DFT results

tetragonal YZrCo2 in No. 123 was studied in r2SCAN, where its calculated bandgap equals 0.00 eV.